First-principles data

crystal & symmetry & functional & remark & enthalpy of formation [eV/atom] \\
\hline
LaYGaZn & F$\bar{4}$3m & PET-OMAD-S (machine-learned potential) & - & -0.49 \\
Al$_{7}$P$_{2}$As$_{3}$Sb$_{2}$ & R3m & DFT (r2SCAN) & - & -0.51 \\
AgAuCuSbSe$_{4}$ & P222 & DFT (PBEsol) & - & 0.06 \\
VCrSe2 & P-4m2 & vdW-DF-C09 & doubtful: it includes the strain energy of another functional's geometry & -0.43 \\